DFT results

(101) face of α-cristobalite (SiO2) bearing 4.9 single silanols (≡Si–OH) per square nanometre, reaction O-SiH2(NEt2)* + H → O-SiH2(NEtCHMe)* + H2 (hydrogen abstraction by a radical; following O-H* + SiH2(NEt2)2 → O-SiH2(NEt2)* + HNEt2; the grafted Si is bonded to one O of the surface), cell area 1.63 nm² by rev-vdW-DF2//r2SCAN+rVV10 (remark: not checked against measurements; no other adsorption site was searched) => energy of adsorption of the unreacted species (exothermic taken as negative) -0.08 eV
Si(111), with one H on each top Si atom, etch step (*Si)2SiCl2 + Cl2(g) → (*Si)SiCl3 + *SiCl (Cl2 breaking the Si-Si back bond; once the site has reacted with 1 HCl), 1.15 nm² cell by RPBE//r2SCAN+rVV10 (remark: not checked against measurements) => adsorption energy of the unreacted molecule (negative = exothermic) 0.17 eV, ΔE (separated reactants → product, best site) -1.18 eV
Si0.5Ge0.5 (001) 2x1, clean, fully strained to Si, in-plane strain −2.0%, reaction SiH3CH3(g) → SiH2CH3* + H* (dissociative adsorption; SiH2CH3 goes to the Si atom and H to the Ge atom) at the two atoms of one dimer (bare Si and bare Ge), 2.36 nm² supercell by r2SCAN+rVV10 (remark: not checked against measurements; one random arrangement of the alloy) => precursor-state adsorption energy before reaction (negative = bound) -0.50 eV, ΔE_rxn from the separated reactants to the product -1.96 eV